DFT results

Q: What does HSE06 + SOC give for electrons in hexagonal SrCuSb (P63/mmc)?
A: The Seebeck coefficient α for a doping density of 1e+18/cm³ at 300 K is -495 μV/K, the Seebeck coefficient α for a doping density of 1e+19/cm³ at 300 K is -431 μV/K, the Seebeck coefficient α for a doping density of 1e+20/cm³ at 300 K is -242 μV/K and the Seebeck coefficient α for a doping density of 1e+21/cm³ at 300 K is -93 μV/K.

Task: estimate the HSE06 + SOC result for electrons in monoclinic yttrium(III) selenide (Y2Se3) (C2/m).
Answer: Seebeck coefficient α for a doping density of 1e+18/cm³ at 300 K -473 μV/K, Seebeck coefficient α for a doping density of 1e+19/cm³ at 300 K -283 μV/K, Seebeck coefficient α for a doping density of 1e+20/cm³ at 300 K -123 μV/K and Seebeck coefficient α for a doping density of 1e+21/cm³ at 300 K -25 μV/K

Task: estimate the r2SCAN + SOC result for holes in monoclinic BaSnV2O8 (C2/m).
Answer: Seebeck coefficient α for a doping density of 1e+18/cm³ at 300 K 658 μV/K, Seebeck coefficient α for a doping density of 1e+19/cm³ at 300 K 460 μV/K, Seebeck coefficient α for a doping density of 1e+20/cm³ at 300 K 266 μV/K and Seebeck coefficient α for a doping density of 1e+21/cm³ at 300 K 101 μV/K

Task: estimate the r2SCAN + SOC result for electrons in monoclinic Ca4Al2Si2O11 (C2).
Answer: Seebeck coefficient α for a doping density of 1e+18/cm³ at 300 K -408 μV/K, Seebeck coefficient α for a doping density of 1e+19/cm³ at 300 K -217 μV/K, Seebeck coefficient α for a doping density of 1e+20/cm³ at 300 K -72 μV/K and Seebeck coefficient α for a doping density of 1e+21/cm³ at 300 K -29 μV/K

Q: What does HSE06 + SOC give for holes in monoclinic CaSc2Te4 (P2/m)?
A: The Seebeck coefficient α for a doping density of 1e+18/cm³ at 300 K is 334 μV/K, the Seebeck coefficient α for a doping density of 1e+19/cm³ at 300 K is 155 μV/K and the Seebeck coefficient α for a doping density of 1e+20/cm³ at 300 K is 56 μV/K.

Q: What does r2SCAN + SOC give for electrons in monoclinic CaPd2F6 (C2/c) (remark: The undoped crystal's own electrons and holes change the coefficient by 10 μV/K or more up to 10¹⁸ per cm³ at 600 K and up to 10¹⁹ at 900 K, and the second set's often at heavier doping and lower temperature too. Those values, of which some even have their sign reversed, hang on the gap, and on giving electrons and holes the same relaxation time. r2SCAN usually makes a gap too narrow. HSE06 gives these bands a gap of 2.71 eV)?
A: The Seebeck coefficient α for a doping density of 1e+18/cm³ at 300 K is -707 μV/K, the Seebeck coefficient α for a doping density of 1e+19/cm³ at 300 K is -509 μV/K, the Seebeck coefficient α for a doping density of 1e+20/cm³ at 300 K is -312 μV/K and the Seebeck coefficient α for a doping density of 1e+21/cm³ at 300 K is -128 μV/K.

Q: What does HSE06 + SOC give for holes in triclinic magnesium pyroborate?
A: The Seebeck coefficient α for a doping density of 1e+18/cm³ at 300 K is 738 μV/K, the Seebeck coefficient α for a doping density of 1e+19/cm³ at 300 K is 539 μV/K, the Seebeck coefficient α for a doping density of 1e+20/cm³ at 300 K is 341 μV/K and the Seebeck coefficient α for a doping density of 1e+21/cm³ at 300 K is 149 μV/K.

Task: estimate the HSE06 + SOC result for electrons in cubic CaLu2O4 (Fd-3m).
Answer: Seebeck coefficient α for a doping density of 1e+18/cm³ at 300 K -378 μV/K, Seebeck coefficient α for a doping density of 1e+19/cm³ at 300 K -190 μV/K and Seebeck coefficient α for a doping density of 1e+20/cm³ at 300 K -57 μV/K